Simulation summary

CoB (space group P63/mmc), lattice fixed to that of PtB by HSE (remark: without LO-TO splitting) → highest zone-center phonon 801 cm-1